According to PBEsol, CoNi2 (Cmcm) has a magnetic moment per atom of 0.99 μ_B/atom.